Simulation summary

Within PET-OMat-S (machine-learned potential), Mg3Ag2Te4 (P-43m) (remark: without LO-TO splitting) is found to have a top zone-centre optical mode of 244 cm^-1. orthorhombic Co<sub>3</sub>Pd<sub>3</sub>Ni<sub>2</sub> (No. 25) was studied in EAM (force field) (remark: without LO-TO splitting), where its top zone-centre optical mode equals 267 cm^-1. When unstrained InP (sphalerite, F-43m) is measured, the band gap is 1.35 eV (at Γ). Within PBEsol0, zinc-blende InP (-3% (001) biaxial strain) is found to have a calculated direct band gap of 1.972 eV. TiGe3O8 (Immm) (on the lattice of SiGe3O8) was studied in PBEsol (remark: doubtful), where its electron band mass equals 1.32 m0. wurtzite SiGe (No. 186) (under uniaxial strain of -3.6% in the [0001] direction) was studied in PBE, where its lowest zone-center optical phonon frequency (negative if imaginary) equals 54.77 cm^-1. Within PET-MAD-S 1.6 (machine-learned potential), TaIrCo2 (P4/mmm) is found to have an average volume per atom of 12.9 Å³ per atom. Within PBE, Si2CSn (Pmm2) is found to have a density of electronic states g(E) within roughly 0.2 eV on either side of the Fermi level of 0.252 states/eV per atom and a ⟨v<sub>F</sub>⟩ of 8.576 10⁵ m/s. monoclinic W<sub>3</sub>TiS<sub>2</sub>Se<sub>6</sub> (No. 6) was studied in PBE, where its density of electronic states g(E) within roughly 0.4 eV on either side of the Fermi level equals 0.290 states/eV per atom.